orthorhombic Ru₇Pt (No. 42) (ε = +2% along [010], all other strain components zero) was studied in DFT-r2SCAN, where its density of states N(E) averaged over approximately EF ± 0.2 eV equals 0.891 states/eV per atom, its E_strain equals 10.70 meV per atom and its applied uniaxial stress (σ > 0 for tension) equals 12.28 GPa.